DFT results

Formula, Symmetry, experimental value, Method, Theoretical energy gap [eV]
C5H7ON3S·3H2O, "P-1, No. 2", -, r2SCAN+rVV10, 3.41
Zr2Ba3O6, "I4/mmm, No. 139", -, r2SCAN meta-GGA, 0.00
PbKP, "P6_3mc, No. 186", -, r2SCAN+rVV10, 0.75
forsterite (dimagnesium silicate), -, "band gap 8.7 eV (forsterite, 300 K, normal-incidence specular reflectance)", TASK, 7.43